compound, symmetry, system, theory, remark, result
a single Sn adatom on bare MgO(100), -, -, PBEsol, the same calculation in r2SCAN+rVV10 missed its lab check on barriers; assumes that the spin changes freely along the path, E_a for hopping along the fast-diffusion direction 0.561 eV
rutile TiO₂/GeO₂ (101) superlattice, -, "layers alternately 3 and 1 cation planes thick, stress-free, space group P21/c, axes in the ideal rutile setting, mechanically clamped single-domain response at 0 K", PBEsol, the same calculation in r2SCAN+rVV10 missed its lab check; undoped rutile TiO2 comes out much too soft, effective dielectric permittivity across the layers for a field swing of ±1 MV/cm 60.7; field-induced out-of-plane polarization at 1 MV/cm 5.28 μC/cm2; stored energy density ∫E dP from 0 to 1 MV/cm normal to the layers 2.63 J/cm³
Lu-doped polar orthorhombic ZrO₂ (Pca2₁) with Lu on 6.25% of cation sites and charge-compensating vacancies on 1.56% of O sites, -, "polar-phase (001) in-plane lattice, ε_∥ = -2%, this phase in its lowest-energy epitaxial orientation, single quasirandom Zr₃₀Lu₂O₆₃ supercell", HSE06 on r²SCAN+rVV10 geometries, not checked against measurements, "shift of the highest occupied level from its position in the polar Pca2_1 film, using anion alignment -0.08 eV; conduction-band-minimum shift from the polar Pca21 film's value, anion-aligned -0.04 eV"
α-cristobalite SiO₂(101) surface with 4.9 single silanol groups/nm², -, "reaction O-AlMeCl* + N2H4 → O-AlCl(NHNH2)* + CH4 (co-reactant's ligand exchange; following O-H* + AlMe2Cl → O-AlMeCl* + CH4; the grafted Al is bonded to one O and one OH of the surface), simulation cell of area 1.63 nm²", HSE06-D3(BJ)//r²SCAN+rVV10 with a ωB97M-V cluster correction, r2SCAN+rVV10 missed its lab check on barriers; a lower path may exist, E_act (adsorbed reactants → TS) 1.51 eV; E(TS) − E(separated reactants) 0.24 eV; reverse barrier from the adsorbed products 1.18 eV
Si(111) with one Cl bonded to every outermost Si atom, -, "etch step H(g) → H (on the site's own Si), with the surface's Si-Si (the named bond) parted (the first reaction of H• near the Si-Si back bond of (*Si)2SiCl2; once the site has reacted with 1 Cl2), cell area 1.15 nm²", transition-state theory on RPBE//r²SCAN+rVV10, r2SCAN+rVV10 missed its lab check on barriers; an adsorbed atom starts beneath the surface; another bond may react more easily; includes the strain of a crowded layer; semilocal DFT tends to lower or remove radicals' barriers, "log10 of the gas-surface reaction rate per open site in s⁻¹ at 1 Torr and 25 °C, gas phase as the initial state -1.6; log10 of the gas-surface reaction rate per open site in s⁻¹ at 1 Torr and 250 °C, gas phase as the initial state 1.4; log10 of the gas-surface reaction rate per open site in s⁻¹ at 1 Torr and 600 °C, gas phase as the initial state 3.0"
the reactant complex of the gas-phase protolysis SiCl(OH)3 + H2O → Si(OH)4 + HCl, -, singlet, ωB97X-D3(BJ), -, "S − ΣS(free reactants) at 298 K, 1 bar -129.4 J/(mol K); sum of Hirshfeld charges on the atoms of the first reactant -0.06 e"
baddeleyite-type hafnium oxide, -, "Ca–Nb defect pair (Ca_{Hf}–Nb_{Hf}), charge -2, spin 1/2, about C1 symmetry, nucleus: Nb with 7 O at 1.95 to 2.27 Å, part of the defect and with the most spin", DD-PBE0 on HSE06 geometries, not checked against measurements, C_Q(⁹³Nb) -111 MHz
reaction Ru(EtCp)2* → Ru(cyclo[C(CHCH3)CHCHCHCH])(EtCp)* + H* on Al-terminated RuAl(100) precovered with 1.9 CH3CH(CH2)CH3 per nm², -, A = 1.61 nm², harmonic transition-state theory on RPBE//rev-vdW-DF2, "any barrier to entering the layer is left out; may be too fast, as any rise to the separated fragments isn't counted", decadic logarithm of the reactive sticking coefficient at 300 °C in the absence of blocking by the layer -20.6
aluminum nitride (AlN), -, "P dopant on an Al site (P_{Al}), spin state with total moment 0 μB for defect charge +2 and 1 μB for defect charge +1", HSE06, one charge is never the lowest (negative U), ε(+/2+) − E_v 4.74 eV; E_c − ε(+/2+) 0.85 eV
a Si vacancy near the interface of SiO2 on Si0.75Ge0.25(001) strained to Si, -, "2.2 Å into the Si0.75Ge0.25 from interface 1, at a site bonded to 1 Ge + 3 Si", r2SCAN, one site in one model; includes a wider rearrangement of the stack; the carrier is trapped on other atoms nearby; its rebonding leaves an atom further out short of a bond; not converged with the cell's size; the same calculation in HSE06 missed its lab check, thermodynamic charge transition level ε(0/-1) referenced to the Si₀.₇₅Ge₀.₂₅ valence band maximum 0.52 eV
molybdenum (Mo), Im3̄m, "B-H interstitial pair, separated by 3.60 Å, 1 host atom adjacent to both, 6 Mo around B, 4 Mo around H, 108-site supercell", RPBE on rescaled r²SCAN geometries, not checked against measurements, pair binding energy (positive when binding is favorable) 0.082 eV
gas-phase dissociative electron attachment e⁻ + Mn(OH)(acac) → Mn(acac)⁻ + OH, -, acac: acetylacetonato, r²SCAN-D4//ωB97X-D3(BJ), not checked against measurements, thermochemical reaction threshold ΔE(0 K) 3.95 eV
gas-phase formation of Rh(CH₃CH₂O)(CO)₄ and H₂ from RhH(CO)₄ and CH₃CH₂OH by protonolysis, -, -, PW6B95-D3(BJ)//ωB97X-D3(BJ), the same calculation in ωB97M-V missed its lab check on transition metals' reaction enthalpies, ΔH of reaction at 298 K 95.8 kJ/mol
the gas-phase protolysis TiH2Br2 + H2 → TiH3Br + HBr, -, -, r²SCAN-D4//ωB97X-D3(BJ), the same calculation in ωB97M-V missed its lab check on transition metals' reaction enthalpies, ΔH of reaction at 298 K 209.5 kJ/mol
Ta(NtBu)(NEt2)3 adsorbed on a free monolayer of WSe2, -, "coverage 0.66 per nm², intact", r²SCAN+rVV10, -, "surface deformation energy 0.00 eV; E_def(adsorbate) 0.04 eV; interaction term of the adsorption energy, with adsorbate and surface in their deformed geometries -1.01 eV; non-local van der Waals contribution to the adsorption energy -0.87 eV"
the gas-phase protolysis AlH(CH3)2 + (CH3)2NNH2 → AlH(CH3N(CH3)NH)(CH3) + CH4, -, -, r²SCAN-D4//ωB97X-D3(BJ), the same calculation in ωB97M-V missed its lab check on activation energies, "Δ‡H at 298 K (singlet PES, referenced to separated reactants) -10.5 kJ/mol"
amorphous Ga-Zn oxide (Ga:Zn = 1:5), -, "O atom (bonded to 2 Ga and 2 Zn; to 2 Ga and 1 Zn without the defect; 2.41 Å from the defect) at an O vacancy with one H 2.5 Å away (charge -1; as H on metal; the missing O was bonded to 1 Ga and 3 Zn; the metals nearest to the vacant site are Ga at 1.6 Å, Zn at 1.6 Å, Zn at 1.7 Å, Zn at 2.5 Å and Ga at 3.2 Å)", r2SCAN, "such values missed their lab check; a learned potential made the glass; metals trap two of the electrons, and in HSE06 such forms are almost never as stable as charge +1", ¹⁷O QCC (C_Q) -3.40 MHz; η_Q 0.70
pristine (111) facet of Al, -, "ordered monolayer of the amine C8H19N (R-NH2 → RNH2*, R = octyl), packing density 3.63 molecules/nm², 1 per supercell", r²SCAN+rVV10 on rev-vdW-DF2 geometries, not checked against measurements, bare-substrate work function 4.17 eV
Nb3Al, Pm-3n, "randomly placed Al atoms on Nb sites, 6.2 per 100 lattice sites, or 8% of the Nb sites, atoms at rest, averaged over directions", LDA + Kubo-Greenwood on PBEsol geometries, -, ρ_0 73.7 uOhm cm; residual electrical resistivity normalized by defect concentration 12 μΩ cm per % of sites
stibnite antimony trisulfide, -, N at an interstitial site (Nᵢ), r²SCAN+rVV10, -, distance between N and its nearest neighbor S in the +5 charge state 1.62 Å; distance between N and its nearest neighbor S in the +4 charge state 1.65 Å; distance between N and its nearest neighbor S in the +3 charge state 1.67 Å; distance between N and its nearest neighbor S in the 0 charge state 1.66 Å; distance between N and its nearest neighbor S in the -1 charge state 1.69 Å; distance between N and its nearest neighbor Sb in the -3 charge state 2.05 Å
amorphous In-Ga-Zn oxide (In:Ga:Zn = 1:3:6), -, "H atom (neighbours Ga at 1.62 Å (which has 3 O), Zn at 1.77 Å (3 O); nearest O at 2.66 and 2.70 Å) at an O vacancy holding one H (charge +1; as H on metal; the missing O was bonded to 1 Ga and 3 Zn; nearest metals Ga at 1.7 Å, Zn at 2.0 Å, Zn at 2.1 Å, Zn at 2.6 Å and Zn at 3.4 Å)", r2SCAN, "such values missed their lab check, which had only other elements; a learned potential made the glass", electric quadrupole coupling constant C_Q of the ²H nucleus 0.071 MHz; η_Q 0.33
amorphous InGaO_x (In/Ga = 1/2), -, "In atom (neighbours O at 2.12, 2.13, 2.15, 2.15, 2.31 and 2.33 Å; nearest metal Ga at 3.11 Å; 4.89 Å from the defect) at an O vacancy (charge +1; the missing O was bonded to 1 In and 2 Ga; nearest metals Ga at 1.6 Å, In at 1.8 Å, Ga at 2.6 Å, Ga at 3.3 Å and In at 3.4 Å)", HSE06 on r²SCAN geometries, a learned potential made the glass; this form is never the stable one in HSE06, s-orbital spin population in the atom's PAW sphere 0.001 electrons; α minus β p-electron population in the atom's PAW sphere 0.001 electrons; local d spin magnetization in the PAW sphere 0.001 electrons
amorphous InGaO_x (In/Ga = 2/1), -, "O atom (of a hydroxyl; neighbours Ga at 1.90 Å (which has 5 O), In at 2.08 Å (5 O); H at 0.987 Å; 0.99 Å from the defect) at interstitial H (charge +1; as a hydroxyl; nearest metals Ga at 2.5 Å, In at 2.7 Å, In at 2.8 Å, Ga at 3.1 Å and In at 3.1 Å)", r2SCAN, such values missed their lab check; a learned potential made the glass; includes a lasting rearrangement of the glass, ¹⁷O QCC (C_Q) 7.18 MHz; η_Q 0.66
indium phosphide (InP), P6₃mc, "B4 structure, fully relaxed (pure) shear in the (0001)[21̄1̄0] system", r2SCAN, -, shear stress based on instantaneous area at a shear strain γ of 21% 4.93 GPa; shear stress based on instantaneous area at a shear strain γ of 24.5% 5.37 GPa; shear stress based on instantaneous area at a shear strain γ of 28% 5.63 GPa; shear stress based on instantaneous area at a shear strain γ of 31.5% 5.64 GPa; shear stress based on instantaneous area at a shear strain γ of 33.2% 5.59 GPa; shear stress based on instantaneous area at a shear strain γ of 35% 5.39 GPa